Calculated properties

Formula, System, Theory, Remark, Isotropic average Tr(A)/3 of the ⁶⁹Ga hyperfine tensor [MHz], Principal value of A(⁶⁹Ga) with the smallest magnitude [MHz], Intermediate-magnitude ⁶⁹Ga A-tensor principal component [MHz], Largest-magnitude principal value of the ⁶⁹Ga hyperfine tensor [MHz]
amorphous Ga-Zn-O with Ga:Zn = 2:1, "Ga atom (neighbours O at 1.80, 1.82, 1.86 and 1.88 Å; nearest metal Zn at 2.72 Å; 4.77 Å from the defect) at an O vacancy holding one H (charge 0; as H on metal; the missing O was bonded to 2 Ga and 2 Zn; nearest metals Ga at 1.8 Å, Ga at 2.0 Å, Zn at 2.1 Å, Zn at 2.7 Å and Zn at 2.8 Å)", HSE06 on r2SCAN geometries, not checked against measurements; a learned potential made the glass; this method's Ga and In couplings were 30 to 70% too small in two measured radicals; the isotropic part lacks core polarization; this form is never the stable one in HSE06, 51.9, 50.0, 50.5, 55.2
amorphous Ga-Zn-O with Ga:Zn = 5:1, "Ga atom (neighbours O at 1.82, 1.83 and 1.84 Å; nearest metal Ga at 2.80 Å; 1.68 Å from the defect) at an O vacancy with one H 2.5 Å away (charge 0; as H on metal; the missing O was bonded to 2 Ga and 1 Zn; the metals nearest to the vacant site are Ga at 1.7 Å, Ga at 1.8 Å, Zn at 2.4 Å, Ga at 2.9 Å and Ga at 3.1 Å)", r2SCAN meta-GGA, not checked against measurements; a learned potential made the glass; this method's Ga and In couplings were 30 to 70% too small in two measured radicals; the isotropic part lacks core polarization; this form is never the stable one in HSE06, 520, 466, 472, 623
Ga₂O₃ in the amorphous phase, "Ga atom (neighbours O at 1.78, 1.79 and 1.94 Å; nearest metal Ga at 2.70 Å; 1.83 Å from the defect) with the most spin in its sphere at an O vacancy with one H 2.1 Å away (charge 0; as H on metal; the missing O was bonded to 3 Ga; the metals nearest to the vacant site are Ga at 1.1 Å, Ga at 1.8 Å, Ga at 3.0 Å, Ga at 3.5 Å and Ga at 3.7 Å)", r2SCAN meta-GGA, not checked against measurements; a learned potential made the glass; this method's Ga and In couplings were 30 to 70% too small in two measured radicals; the isotropic part lacks core polarization; this form is never the stable one in HSE06, 980, 917, 927, 1097